Computed values

rev-vdW-DF2 gives atomic chlorine on the Si-terminated (011) surface of PtSi (lattice axes b < a < c), precovered with 3.8 CH$_{3}$ per nm² (in-plane cell area 1.58 nm²) a nearest surface Si distance from adsorbate Cl of 2.10 Å. rev-vdW-DF2 predicts that Cl adsorbed on the Co/Si-terminated (100) surface of CoSi with 15.4 preadsorbed H atoms per nm² (in-plane cell area 1.17 nm²) has a nearest surface Si distance from adsorbate Cl of 2.25 Å and a nearest surface Co distance from adsorbate Cl of 2.39 Å.